First-principles data

Calculations on Na2SrSnTe4 (I-42m) with HSE06 hybrid DFT yield a volumetric mass density of 4.871 g cm⁻³, an average nearest-neighbor distance ⟨d_NN⟩ of 2.964 angstrom, a cell parameter a of 7.960 angstrom, a lattice parameter c of 8.208 angstrom and a mean distance between the sodium site and the 14 closest atoms of 3.751 angstrom.
Calculations on reidite-type hafnium silicate with r2SCAN meta-GGA yield a volumetric mass density of 7.712 g cm⁻³, an average nearest-neighbor distance ⟨d_NN⟩ of 1.730 angstrom, a cell parameter a of 4.720 angstrom, a lattice parameter c of 10.46 angstrom and a mean distance between the hafnium site and the 8 closest atoms of 2.194 angstrom. Experimentally, it has a density of 7.76 g/cm³ (scheelite type) and a = 4.719, c = 10.433 Å (scheelite type).
Calculations on In4AsP3 (Pm-3m) (-1% axial strain in the [110] direction) with r2SCAN meta-GGA yield a volumetric mass density of 6.130 g cm⁻³, an average nearest-neighbor distance ⟨d_NN⟩ of 2.766 angstrom, a minimum distance from In to its nearest neighbors of 2.766 angstrom, a maximum first-shell bond length around indium of 2.776 angstrom and an avg. transverse strain ε_T of 0.311 %.
Calculations on Cs2NaGaCl6 (Fm-3m) with r2SCAN meta-GGA yield a volumetric mass density of 3.446 g cm⁻³, an average nearest-neighbor distance ⟨d_NN⟩ of 2.679 angstrom, a cell parameter a of 10.33 angstrom and a mean distance between the sodium site and the 6 closest atoms of 2.778 angstrom.
With HSE06 hybrid DFT, we obtain for CsNaGe2F6 (Pm) a volumetric mass density of 2.786 g cm⁻³, an average nearest-neighbor distance ⟨d_NN⟩ of 1.993 angstrom, a cell parameter a of 5.264 angstrom, a length of lattice vector b of 6.521 angstrom, a lattice parameter c of 7.403 angstrom and a β (conventional cell) of 103.2 °.
Calculations on Al4N2PSb (Cm) with r2SCAN meta-GGA yield a volumetric mass density of 3.853 g cm⁻³, an average nearest-neighbor distance ⟨d_NN⟩ of 2.074 angstrom, a cell parameter a of 13.09 angstrom, a length of lattice vector b of 3.315 angstrom, a lattice parameter c of 5.818 angstrom and a β (conventional cell) of 99.61 °.
Calculations on Cs5K3S2Se2 (Cm) with r2SCAN meta-GGA yield a volumetric mass density of 3.186 g cm⁻³, an average nearest-neighbor distance ⟨d_NN⟩ of 3.409 angstrom, a cell parameter a of 18.88 angstrom, a length of lattice vector b of 5.709 angstrom, a lattice parameter c of 9.858 angstrom and a β (conventional cell) of 99.97 °.
Calculations on Rb2HfBr6 (Fm-3m) with HSE06 hybrid DFT yield a volumetric mass density of 4.262 g cm⁻³, an average nearest-neighbor distance ⟨d_NN⟩ of 2.881 angstrom, a cell parameter a of 10.89 angstrom and a mean first-shell distance ⟨R⟩ for the Br site of 2.604 angstrom.
Calculations on MnCo2Zn4 (R-3m) with r2SCAN meta-GGA yield a volumetric mass density of 8.006 g cm⁻³.
Calculations on MgZnSSe (P4/mmm) with r2SCAN meta-GGA yield a volumetric mass density of 4.551 g cm⁻³, an average nearest-neighbor distance ⟨d_NN⟩ of 2.617 angstrom, a cell parameter a of 3.702 angstrom, a lattice parameter c of 5.345 angstrom and a mean distance between the zinc site and the 6 closest atoms of 2.636 angstrom.
Calculations on Hf6VMoSi4 (C2/m) with r2SCAN meta-GGA yield a volumetric mass density of 10.65 g cm⁻³, an average nearest-neighbor distance ⟨d_NN⟩ of 2.772 angstrom, a cell parameter a of 8.698 angstrom, a length of lattice vector b of 7.321 angstrom, a lattice parameter c of 6.867 angstrom and a β (conventional cell) of 108.4 °.
Calculations on In7Pb2 (P-31m) with r2SCAN meta-GGA yield a volumetric mass density of 8.168 g cm⁻³, an average nearest-neighbor distance ⟨d_NN⟩ of 3.311 angstrom, a cell parameter a of 5.943 angstrom, a lattice parameter c of 8.097 angstrom and a mean bond length at the Pb site for 12-fold coordination of 3.407 angstrom.
Calculations on LaScGe2 (Amm2) with r2SCAN meta-GGA yield a volumetric mass density of 5.819 g cm⁻³, an average nearest-neighbor distance ⟨d_NN⟩ of 2.812 angstrom, a cell parameter a of 3.973 angstrom, a length of lattice vector b of 4.323 angstrom, a lattice parameter c of 10.94 angstrom and a mean distance between the lanthanum site and the 7 closest atoms of 3.098 angstrom.
With DFT (PBEsol), we obtain for gadolinium hexaboride (Pm-3m) a volumetric mass density of 5.400 g cm⁻³, an average nearest-neighbor distance ⟨d_NN⟩ of 1.824 angstrom, a cell parameter a of 4.088 angstrom and a mean distance between the gadolinium site and the 24 closest atoms of 3.003 angstrom. Measurements on it find a density of 5.31 g/cm³ (nominal MB6, borothermal reduction, pycnometry) and a = 4.108 Å (cubic, CsCl type).
Calculations on CaNiRuSi2 (I-4m2) with r2SCAN meta-GGA yield a volumetric mass density of 5.345 g cm⁻³, an average nearest-neighbor distance ⟨d_NN⟩ of 2.487 angstrom, a cell parameter a of 3.974 angstrom, a lattice parameter c of 10.07 angstrom and a mean distance between the nickel site and the 4 closest atoms of 2.336 angstrom.
Calculations on HgPb3Sn2Te6 (C2/m) with r2SCAN meta-GGA yield a volumetric mass density of 7.687 g cm⁻³, an average nearest-neighbor distance ⟨d_NN⟩ of 3.156 angstrom, a cell parameter a of 19.91 angstrom, a length of lattice vector b of 4.523 angstrom, a lattice parameter c of 8.995 angstrom and a β (conventional cell) of 103.1 °.
With r2SCAN meta-GGA, we obtain for ScPdGaAl4 (P4/mmm) a volumetric mass density of 4.585 g cm⁻³, an average nearest-neighbor distance ⟨d_NN⟩ of 2.629 angstrom, a cell parameter a of 4.223 angstrom, a lattice parameter c of 6.683 angstrom and a mean distance between the palladium site and the 8 closest atoms of 2.533 angstrom.
Calculations on ZrPt2Zn (P4/mmm) with r2SCAN meta-GGA yield a volumetric mass density of 13.89 g cm⁻³, an average nearest-neighbor distance ⟨d_NN⟩ of 2.826 angstrom, a cell parameter a of 4.096 angstrom, a lattice parameter c of 3.895 angstrom and a mean distance between the platinum site and the 12 closest atoms of 2.850 angstrom.
With r²SCAN+D3(BJ), we obtain for SbAsP2 (Cm) a volumetric mass density of 4.256 g cm⁻³, an average nearest-neighbor distance ⟨d_NN⟩ of 2.420 angstrom, a cell parameter a of 6.195 angstrom, a length of lattice vector b of 10.73 angstrom, a lattice parameter c of 9.109 angstrom and a β (conventional cell) of 90.44 °.
With r²SCAN+D3(BJ), we obtain for HfMoS4 (Pm) a volumetric mass density of 5.685 g cm⁻³, an average nearest-neighbor distance ⟨d_NN⟩ of 2.446 angstrom, a cell parameter a of 5.872 angstrom, a length of lattice vector b of 3.317 angstrom, a lattice parameter c of 6.337 angstrom and a β (conventional cell) of 107.7 °.
With r2SCAN meta-GGA, we obtain for RbZnP (P-6m2) a volumetric mass density of 3.858 g cm⁻³, an average nearest-neighbor distance ⟨d_NN⟩ of 2.768 angstrom, a cell parameter a of 4.076 angstrom, a lattice parameter c of 5.440 angstrom and a mean distance between the rubidium site and the 12 closest atoms of 3.597 angstrom.
With DFT (PBEsol), we obtain for NaInRuH6 (P312) a volumetric mass density of 4.020 g cm⁻³, an average nearest-neighbor distance ⟨d_NN⟩ of 1.792 angstrom, a cell parameter a of 4.676 angstrom, a lattice parameter c of 5.343 angstrom and a mean distance between the sodium site and the 6 closest atoms of 2.236 angstrom.
With r2SCAN meta-GGA, we obtain for SrAg (R-3m) a volumetric mass density of 4.422 g cm⁻³, an average nearest-neighbor distance ⟨d_NN⟩ of 3.040 angstrom, a cell parameter a of 4.706 angstrom, a lattice parameter c of 22.96 angstrom and a mean distance between the silver site and the 3 closest atoms of 2.718 angstrom. As measured, SrAg (orthorhombic, Pnma) has a density of 5.13 g/cm³ (X-ray diffraction).
With r2SCAN meta-GGA, we obtain for Ga4NP2Bi (R3m) a volumetric mass density of 5.728 g cm⁻³, an average nearest-neighbor distance ⟨d_NN⟩ of 2.257 angstrom, a cell parameter a of 3.824 angstrom, a lattice parameter c of 38.72 angstrom and a mean distance between the bismuth site and the 4 closest atoms of 2.672 angstrom.